First-principles data

According to PBE0-D3(BJ)//ωB97X-D3(BJ), gaseous Cu(NH3) (name: amminecopper) (remark: not checked against measurements; the ion is at best metastable) has an AEA of 0.35 eV and a VDE of the anion of 0.38 eV.
According to CCSD(T)//ωB97X-D3(BJ), gaseous IrH(PF3) (name: hydrido(trifluorophosphine)iridium) (remark: not checked against measurements; includes a large, rough spin-orbit shift) has an AEA of 2.14 eV.
According to CCSD(T)//ωB97X-D3(BJ), gaseous Si(iPr)Cl3 (name: trichloro(isopropyl)silane) has an AEA of 0.22 eV.
According to B2GP-PLYP-D3(BJ)//ωB97X-D3(BJ), gaseous ZrCp2Me (name: bis(cyclopentadienyl)(methyl)zirconium) (remark: not checked against measurements; a ground state's spin is unsure) has an AEA of 0.27 eV and a VDE of the anion of 0.30 eV.
According to r²SCAN-D4//ωB97X-D3(BJ), gaseous BF3 (name: boron trifluoride) (remark: not checked against measurements; the ion is at best metastable) has an AEA of -0.38 eV and a VDE of the anion of 1.08 eV.
According to r²SCAN-D4//ωB97X-D3(BJ), gaseous WSF (name: fluorosulfidotungsten) (remark: not checked against measurements; a ground state's spin is unsure) has an AEA of 1.59 eV and a VDE of the anion of 1.69 eV.
At the r²SCAN-D4//ωB97X-D3(BJ) level, gaseous SiEtCl2 (name: dichloro(ethyl)silicon) (remark: this method's mean absolute error is over its lab check's limit) shows an AEA of 1.97 eV.
At the PBE0-D3(BJ)//ωB97X-D3(BJ) level, gaseous NtBu (name: tert-butylnitrene) (remark: this method's mean absolute error is over its lab check's limit) shows an AEA of 0.20 eV.
At the PBE0-D3(BJ)//ωB97X-D3(BJ) level, gaseous Rh(NH3) (name: amminerhodium) (remark: not checked against measurements; more diffuse functions might bind the anion more; the ion is at best metastable; a dipole-bound anion wouldn't show in this basis) shows an AEA of 0.31 eV.
At the B2GP-PLYP-D3(BJ)//ωB97X-D3(BJ) level, gaseous GeCpMe3 (name: (cyclopentadienyl)trimethylgermane) (remark: not checked against measurements; the ion is at best metastable) shows an adiabatic electron affinity (anion is a weakly bound complex of fragments) of -0.56 eV and a vertical detachment energy of the anion (weakly bound fragments) of 1.95 eV.
At the CCSD(T)//ωB97X-D3(BJ) level, gaseous RhF2Cl (name: chlorodifluororhodium) (remark: not checked against measurements; a ground state's spin is unsure) shows an AEA of 3.69 eV and a VDE of the anion of 4.01 eV.
At the PBE0-D3(BJ)//ωB97X-D3(BJ) level, gaseous Y(EtCp)3 (name: tris(ethylcyclopentadienyl)yttrium) (remark: not checked against measurements; more diffuse functions might bind the anion more) shows an AEA of 0.31 eV and a VDE of the anion of 0.26 eV.
At the ωB97M-V//ωB97X-D3(BJ) level, gaseous SiH(NHtBu) (name: (tert-butylamido)hydridosilicon) (remark: not checked against measurements; more diffuse functions might bind the anion more; the ion is at best metastable) shows an AEA of -0.09 eV and a VDE of the anion of 0.09 eV.
According to PBE0-D3(BJ)//ωB97X-D3(BJ), gaseous WOBr (name: bromooxotungsten) (remark: not checked against measurements; a ground state's spin is unsure) has an AEA of 1.68 eV and a VDE of the anion of 1.80 eV.
At the ωB97M-V//ωB97X-D3(BJ) level, gaseous GaCl(OSiH3) (name: chloro(siloxo)gallium) (remark: not checked against measurements) shows an AEA of 3.05 eV.
At the PBE0-D3(BJ)//ωB97X-D3(BJ) level, gaseous Ni(OAc) (name: (acetato)nickel) (remark: not checked against measurements; a ground state's spin is unsure) shows an AEA of 0.84 eV and a VDE of the anion of 1.33 eV.
At the CCSD(T)//ωB97X-D3(BJ) level, gaseous IrMe2 (name: dimethyliridium) (remark: not checked against measurements; a ground state's spin is unsure) shows an AEA of 1.18 eV and a VDE of the anion of 1.14 eV.
At the CCSD(T)//ωB97X-D3(BJ) level, gaseous TiI3 (name: titanium triiodide) (remark: not checked against measurements) shows an AEA of 2.48 eV.
According to B2GP-PLYP-D3(BJ)//ωB97X-D3(BJ), gaseous Ga(NHMe)3 (name: tris(methylamido)gallium) (remark: not checked against measurements; the ion is at best metastable) has an AEA of -0.26 eV and a VDE of the anion of 0.57 eV.
According to PBE0-D3(BJ)//ωB97X-D3(BJ), gaseous Si(CF3)Cl (name: chloro(trifluoromethyl)silicon) (remark: this method's mean absolute error is over its lab check's limit) has an AEA of 1.86 eV.
At the r²SCAN-D4//ωB97X-D3(BJ) level, gaseous SiN (name: silicon mononitride) (remark: this method's mean absolute error is over its lab check's limit) shows an AEA of 2.75 eV.
At the CCSD(T)//ωB97X-D3(BJ) level, gaseous IrO(OH)2 (name: dihydroxooxoiridium) (remark: not checked against measurements; a ground state's spin is unsure) shows an AEA of 1.92 eV and a VDE of the anion of 2.97 eV.
According to ωB97M-V//ωB97X-D3(BJ), gaseous C6H4Br (SMILES Brc1[c]cccc1) (remark: not checked against measurements) has an AEA of 1.83 eV.
At the ωB97M-V//ωB97X-D3(BJ) level, gaseous Nb(vinyl)Cl3 (name: trichloro(vinyl)niobium) (remark: not checked against measurements) shows an AEA of 2.31 eV.
According to CCSD(T)//ωB97X-D3(BJ), gaseous Si(NHSiMe3) (name: (trimethylsilylamido)silicon) (remark: not checked against measurements; a ground state's spin is unsure) has an AEA of 0.35 eV and a VDE of the anion of 0.51 eV.
At the CCSD(T)//ωB97X-D3(BJ) level, gaseous ZnH(OMe) (name: hydrido(methoxo)zinc) (remark: not checked against measurements; the ion is at best metastable) shows an AEA of -0.10 eV and a VDE of the anion of 0.78 eV.
At the ωB97M-V//ωB97X-D3(BJ) level, gaseous GeH2(NiPr2) (name: (diisopropylamido)dihydridogermanium) (remark: not checked against measurements) shows an AEA of 1.53 eV.
According to PBE0-D3(BJ)//ωB97X-D3(BJ), gaseous Mo(PH3) (name: (phosphine)molybdenum) (remark: not checked against measurements; a species has a lower, rearranged form; the ion is at best metastable) has an AEA of 0.22 eV.
At the ωB97M-V//ωB97X-D3(BJ) level, gaseous BCl(OSiH3) (name: chloro(siloxo)boron) (remark: not checked against measurements) shows an AEA (anion rearranges) of 2.62 eV.
At the CCSD(T)//ωB97X-D3(BJ) level, gaseous BO (name: boron monoxide) shows an AEA of 2.53 eV.
According to CCSD(T)//ωB97X-D3(BJ), gaseous CoCp (name: (cyclopentadienyl)cobalt) (remark: not checked against measurements; a structure keeps a stray imaginary mode) has an AEA of 0.79 eV and a VDE of the anion of 0.92 eV.
According to CCSD(T)//ωB97X-D3(BJ), gaseous Mo(O2CH) (name: (formato)molybdenum) (remark: not checked against measurements; a ground state's spin is unsure) has an AEA of 1.08 eV and a VDE of the anion of 1.61 eV.